| Compound | Symmetry | System | Theory | Remark | Result |
|---|---|---|---|---|---|
| monoclinic ordered Ga₀.₂₅Al₀.₇₅P₀.₅As₀.₅ | Pm | under uniaxial strain of +1.6% in the [001] direction | PBEsol+SOC | - | mh* (harmonic average over directions) 0.246 m0 |
| WO2Cl2 | Pmc21 | - | rev-vdW-DF2 | doubtful | mh* (harmonic average over directions) 1.768 m0 |
| monoclinic ordered GeS₀.₂₅Se₀.₇₅ | Pm | - | rev-vdW-DF2 | doubtful | mh* (harmonic average over directions) 0.472 m0 |
| trigonal HfGeSi₂O₈ | P3m1 | under 3 GPa pressure | DFT-PBEsol | - | mh* (harmonic average over directions) 1.710 m0 |
| TaNbS5 | Pmn21 | - | MS2 | - | mh* (harmonic average over directions) 1.019 m0 |
| orthorhombic Mg₂CrSO₈ | Amm2 | - | DFT-PBEsol | doubtful | mh* (harmonic average over directions) 1.937 m0 |
| Cd4HgSe5 | I-4m2 | - | PBEsol+D3(BJ) | - | mh* (harmonic average over directions) 0.096 m0; Voigt–Reuss–Hill shear modulus 13.33 GPa; Young's modulus (Voigt–Reuss–Hill average) 37.10 GPa; elastic stiffness c11 79.68 GPa; elastic stiffness c12 39.89 GPa |
| gahnite (ZnAl₂O₄) | - | +2.4% equibiaxial strain in (001) | DFT-PBEsol | doubtful | mh* (harmonic average over directions) 1.141 m0 |